- low-density non-crystalline InGaZnO4 (mass density 5.24 g/cm³), O atom (bonded to 3 Ga; 3.76 Å from the defect) at an O vacancy holding one H (charge +1; as H on metal; the missing O was bonded to 1 Ga and 2 Zn; nearest metals Ga at 1.6 Å, Zn at 2.0 Å, Zn at 2.1 Å, Zn at 3.4 Å and Ga at 3.6 Å): HSE06 on r2SCAN geometries (remark: such values missed their lab check; a learned potential made the glass) ¹⁷O quadrupolar coupling constant C_Q 4.41 MHz
- Al (aluminum) in Fm-3m, nitrogen atoms inserted at random interstitial positions, 2.9 per 100 lattice sites: LDA on PBEsol geometries DOS at E_F 0.39 states/(eV atom)
- threefold-coordinated Si with two O and one Si neighbours and an unpaired dangling bond, near the SiO2/Si(111) interface, 1.4 Å into the amorphous SiO2 from interface 1, total charge +1, reaction: Si-H + H on an anion → bare Si + H2: HISS + transition-state theory with a kT/h prefactor (remark: one path at one site in one model; the reactants have a lower arrangement; the same calculation in HSE06 missed its lab check) decadic logarithm of the forward rate constant in 1/s, corrected for zero-point energy, at 125 °C 3.9, decadic logarithm of the forward rate constant in 1/s, corrected for zero-point energy, at 400 °C 7.8
- NiAl (nickel monoaluminide) in Pm-3m, isolated 0.61 nm thick (110) slab, 3 atomic layers, with 8.6 H atoms/nm² adsorbed in an ordered layer on the top face: RPBE on rescaled r2SCAN geometries (remark: not checked against measurements) hydrogen adsorption energy ΔE_ads per adatom (referenced to ½ H2, negative if favorable, without zero-point correction) -0.13 eV
- Zr substitutional at the W site of freestanding single-layer 2H-WTe2: HSE06 (remark: a lower bound, as the guest's own compounds aren't counted; not checked against measurements) neutral defect formation energy under W-rich conditions, with μ_Zr referenced to hcp Zr -1.61 eV, neutral defect formation energy under Te-rich conditions, with μ_Zr referenced to hcp Zr -2.00 eV
- surface reaction SiH3(a) → SiH2(a) + H(a) on the Si termination of TiSi(210) (unit cell axes b < c < a): r2SCAN+rVV10//rev-vdW-DF2 (remark: not checked against measurements) ΔE_r (each adsorbed species calculated separately) 0.11 eV
- CH3C(O)CHC(CH2)O* dissociation to CH3C(O)CHCCH2* + O* at the (321) surface of molybdenum: RPBE//rev-vdW-DF2 (remark: not checked against measurements) ΔE_r (each adsorbed species calculated separately) -1.16 eV
- amorphous oxide of Ga and Zn in the atomic ratio 1:5, Zn atom (bonded to 4 O at 1.90 to 2.02 Å), defect-free, quenched sample 2: r²SCAN (remark: such values missed their lab check; a learned potential made the glass) C_Q (e²qQ/h) of ⁶⁷Zn -13.2 MHz, electric field gradient asymmetry parameter 0.72
- silicon at the Σ3 (112)[1-10] symmetric tilt grain boundary in fcc iridium, one solute atom per 0.72 nm²: r²SCAN (remark: only its sign was checked against measurements) Rice-Wang strengthening energy per solute atom (positive = strengthening, negative = embrittling), solute in its most stable site on either fracture surface -1.32 eV, Δ(2γ_int), solute at its most stable site on either fracture surface -0.29 J m⁻²
- the reaction Ir(CH3NC(CH2)NCH3)* → Ir* + CH3NC(CH2)NCH3* on Si-terminated IrSi(011) (axes b < a < c): harmonic transition-state theory on RPBE//rev-vdW-DF2 200 °C forward rate constant, log10(k/s⁻¹) 1.8, 300 °C forward rate constant, log10(k/s⁻¹) 3.8, 400 °C forward rate constant, log10(k/s⁻¹) 5.2, log10 of the backward rate constant in site⁻¹ s⁻¹ at 300 °C and unit coverages 10.5
- a shorted capacitor of wurtzite ZnO (0001) between Pt(111) electrodes, 8 cation planes thick, fcc Pt strained to fit the film, abrupt single-domain model: r2SCAN+rVV10 (remark: this method missed its lab check; carriers spilled into the film in r2SCAN+rVV10, so barriers and fields reflect a pinned band edge, not the interface; includes any change in the interface's bonding) Φ_n(P away from electrode) − Φ_n(P toward electrode) -0.63 eV, change in electron barrier height on polarisation reversal (away from the electrode minus towards it, rescaled to a thick film) -0.61 eV, effective screening length of the metal–ferroelectric interface -0.032 angstrom
- beta-titanium trichloride in P63/mcm: rev-vdW-DF2 (remark: has imaginary modes; open d shells are described poorly without a U) nearest-neighbor Cl-Cl distance 3.371 angstrom, closest Cl-Ti contact 2.405 angstrom, nearest-neighbor Ti-Ti distance 2.826 angstrom